Computed values

Within LDA, a neutral Sb-on-Se antisite in Sb6S2Se2Te5 (P-1) (30-atom cell) is found to have a density of states within about 0.4 eV of the Fermi energy of 0.311 states/eV per atom. the (11-20) Co3Cu5 surface (R-3m, no. 166) (3.7 Å thick film) was studied in PBEsol, where its net spin moment equals 0.7 μB per atom. Within r2SCAN, the (010) surface of BaMo2F8 (Immm) (12.5 Å film) (remark: not the ground state) is found to have an ionization potential of 5.5 eV. Pt on the Pd site (13-fold site) in BLa2Pd4Rh2 (P4/mmm, no. 123) (1 out of 16) was studied in r2SCAN, where its substitution energy equals -0.2 eV. Within r2SCAN+SOC, HfInPd6 (P4/mmm, no. 123) is found to have a density of states within about 0.4 eV of the Fermi energy of 0.385 states/eV per atom. Within PBEsol+U, CmO (Fm-3m) (remark: not the ground state; doubtful) is found to have a density of states within about 0.4 eV of the Fermi energy of 0.481 states/eV per atom and a spin polarization P close to the Fermi level of -15.65 %. Within r2SCAN, a neutral Al-on-P antisite (next to 1 Al and 3 In) in AlAsInP (R3m, no. 160) (cell size N_atoms = 32) is found to have a mean outward relaxation of the nearest neighbours around the defect of 0.098 angstrom and a maximum host-atom displacement of 0.210 angstrom. Pd on the Ga site in β-GaTe (1 out of 16) was studied in rVV10, where its cell length a equals 4.174 angstrom, its lattice parameter c equals 16.70 angstrom, its mean dopant–neighbour distance over the 4 closest atoms equals 2.594 angstrom and its per-atom volume change ΔV/V0 equals -0.599 %.